## ordered GaTe0.25Se0.5S0.25 [R3m]
PBE+D3(BJ) results
directionally averaged hole effective mass (harmonic mean): 0.277 m_0

## YGaAlN3 (yttrium gallium aluminum nitride) [Cm]
PET-MAD-S 1.6+D3(BJ) (machine-learned potential) results
remark: without LO-TO splitting
highest-frequency Γ mode without LO–TO splitting: 750 cm⁻¹

## Mg2PBr [P-6m2], sheared by +3% between the [1-100] and [11-20] axes
HSE06@PBE results
calculated minimum vertical band gap: 1.603 eV

## TiNb2Mo3N6 (titanium niobium molybdenum nitride) [P3m1]
PET-OMAD-S (machine-learned potential) results
elastic stiffness c44: 231.3 GPa
polycrystalline Poisson's ratio ν (Hill average): 0.251
speed of sound (longitudinal, polycrystalline): 8.311 km/s
speed of sound (shear waves, polycrystal): 4.793 km/s
θD^el: 735.0 K